Q: What does DFT-r2SCAN give for a Zn atom (bonded to 4 O; to 3 O without the defect; 2.83 Å from the defect) at an O vacancy (charge +2; the missing O was bonded to 1 In, 1 Ga and 1 Zn; nearest metals Ga at 2.1 Å, In at 2.4 Å, Zn at 2.4 Å, Zn at 2.8 Å and In at 3.2 Å) in amorphous InGaZnO4 of low density (5.24 g/cm³) (remark: such values missed their lab check; a learned potential made the glass)?
A: The ⁶⁷Zn C_Q is -32.6 MHz and the quadrupolar asymmetry parameter ηQ is 0.63.